DFT results

DFT (r2SCAN) run on indium gallium oxide (amorphous, 1 In per 5 Ga), O atom (bonded to 2 In and 2 Ga; 2.50 Å from the defect) at an O vacancy holding one H (charge +1; as H on metal; the missing O was bonded to 1 In and 3 Ga; nearest metals Ga at 2.0 Å, In at 2.3 Å, Ga at 2.4 Å, Ga at 2.9 Å and In at 3.6 Å) (remark: such values missed their lab check; a learned potential made the glass) finished: C_Q(¹⁷O) = -2.62 MHz, EFG asymmetry parameter η = 0.52
r²SCAN with HSE06 band edges run on corundum (Al2O3), O-site S (remark: an unsure finite-size correction; the host's gap may be too narrow) finished: (+4/+2) transition level above the valence band = 1.17 eV, (+4/+2) transition level below the conduction band = 6.94 eV
transition-state theory on HSE06-D3(BJ)//r²SCAN+rVV10 run on amorphous Si3N4, surface groups: 4.3 NH2/nm² + 4.3 NH/nm², MoO2Cl2 adsorbed on a full inhibitor layer of acetylacetone (enol) (bound by Hacac + NH2* → C5H7O2* + NH3; 3.4 per nm²), 1.16 nm² surface unit cell (remark: not checked against measurements; one patch of a glass that a learned potential made; the slab has a lower form; with estimated vibrations) finished: kB T² d ln k_des/dT for molecular desorption at 400 °C = 0.86 eV, log10 of the first-order rate constant for molecular desorption in s⁻¹ at 250 °C = 9.0, log10 of the first-order rate constant for molecular desorption in s⁻¹ at 400 °C = 10.9, log10 of the first-order rate constant for molecular desorption in s⁻¹ at 550 °C = 12.0
scalar-relativistic MP2 run on neutral Ne atom interacting with a neutral Pd atom in vacuum, vs. Ecm, classical scattering on the repulsive part of V(r), lowest state found (remark: not checked against measurements) finished: momentum-transfer cross section at 100 eV = 3.20 Å², momentum-transfer cross section at 300 eV = 1.88 Å², momentum-transfer cross section at 1000 eV = 0.942 Å², momentum-transfer cross section at 3000 eV = 0.443 Å²
LAK on r²SCAN geometries run on amorphous InGaZnO4 generated with a cooling rate of 270 K/ps, In atom (bonded to 6 O at 2.09 to 2.45 Å), defect-free, melt-quenched sample 1 (remark: such values missed their lab check, which had only other elements; a learned potential made the glass) finished: indium-115 quadrupolar coupling C_Q = 186 MHz
r²SCAN+rVV10//rev-vdW-DF2 run on the reaction O2* → 2 O* on Ru(0001) precovered with 2.9 C2H5 per nm², 1.02 nm² cell (remark: the same calculation in rev-vdW-DF2 missed its lab check on clean surfaces' barriers; an adsorbed state may be short-lived; it may split as it lands; the layer rearranges into a higher form than its reference, and a lower one may exist; the search may have missed a lower arrangement of the layer; no saddle, as the path falls straight to the products) finished: energy of the highest point on the proposed path relative to the adsorbed reactant = 0.32 eV
TASK run on Mg_Ga with an additional H near the a-SiO2/a-InGaZnO4 interface, model 2, 3.9 Å deep in a-InGaZnO4, measured from interface 1 (remark: one site in one model; one charge is only metastable; the glass itself may hold the carrier; the same calculation in HSE06 missed its lab check) finished: (+2/+1) charge transition level above the a-InGaZnO4 VBM = -0.02 eV, (+2/0) charge transition level above the a-InGaZnO4 VBM = -0.10 eV, (+1/0) charge transition level above the a-InGaZnO4 VBM = -0.19 eV
DFT (PBEsol) run on Pt3Nb5O (P63/mcm), r²SCAN geometry finished: specific Sharvin conductance, (0001) plane = 0.558 ×10¹⁵ S/m², specific Sharvin conductance, (10-10) plane = 0.292 ×10¹⁵ S/m², specific Sharvin conductance, (11-20) plane = 0.294 ×10¹⁵ S/m², specific Sharvin conductance, (10-11) plane = 0.505 ×10¹⁵ S/m²